Within DFT (PBE), LuMnNi4In2 in R-3m (biaxially strained by +1.6% in the (0001) plane) is found to have an electronic density of states near the Fermi level (within about 0.2 eV) of 0.610 states/eV per atom, a spin polarization near the Fermi level of -22.86 %, a largest atomic spin magnetic moment of 3.663 μ_B, a strain energy of 5.295 meV per atom and a mean biaxial stress (tension positive) of 3.423 GPa. Within r²SCAN+D3(BJ), AuGaSSe in Cm (remark: doubtful) is found to have an electronic density of states near the Fermi level (within about 0.2 eV) of 0.089 states/eV per atom. Within RPBE, BaSn2P2 in I4/mmm (cell parameters taken from BaZn2P2) is found to have an electronic density of states near the Fermi level (within about 0.2 eV) of 0.345 states/eV per atom. Heusler LiAg2Sn in Fm-3m was studied in r2SCAN meta-GGA, where its electronic density of states near the Fermi level (within about 0.2 eV) equals 0.220 states/eV per atom and its Fermi velocity averaged over the Fermi surface equals 12.60 10⁵ m/s. Within AM05, LiCNi3 in Pm-3m is found to have an electronic density of states near the Fermi level (within about 0.2 eV) of 0.998 states/eV per atom and a largest atomic spin magnetic moment of 0.000 μ_B. Within r²SCAN+rVV10, NbSSe in P-6m2 is found to have an electronic density of states near the Fermi level (within about 0.2 eV) of 0.867 states/eV per atom. Within DFT (PBE), TaMo2N3 in P-6m2 is found to have an electronic density of states near the Fermi level (within about 0.2 eV) of 0.444 states/eV per atom. Within DFT (PBE), Pt6GaPb in P4/mmm (under biaxial strain of +1.5% in the (100) plane, other dimensions fixed) is found to have an electronic density of states near the Fermi level (within about 0.2 eV) of 0.554 states/eV per atom, a strain energy of 8.657 meV per atom and a mean biaxial stress (tension positive) of 5.376 GPa. dyscrasite (Ag3Sb) in Pmm2 was studied in DFT (PBEsol), where its electronic density of states near the Fermi level (within about 0.2 eV) equals 0.279 states/eV per atom and its Fermi velocity averaged over the Fermi surface equals 9.510 10⁵ m/s. LaIrSi3 in I4mm (biaxially strained by -2.25% in the (110) plane) was studied in r2SCAN meta-GGA, where its electronic density of states near the Fermi level (within about 0.2 eV) equals 0.305 states/eV per atom, its strain energy equals 14.74 meV per atom and its mean biaxial stress (tension positive) equals -5.788 GPa. A freestanding sheet of Nb2Se2STe was studied in DFT (PBEsol), where its electronic density of states near the Fermi level (within about 0.2 eV) equals 0.859 states/eV per atom. Nb2TiRe in P2/m (-2.4% biaxial strain in the (001) plane) was studied in DFT (PBEsol), where its electronic density of states near the Fermi level (within about 0.2 eV) equals 1.075 states/eV per atom, its strain energy equals 17.10 meV per atom and its mean biaxial stress (tension positive) equals -6.512 GPa.